First-principles data

In4 S9 Sb2 (P-3c1, No. 165) by r2SCAN => incompressibility 76 GPa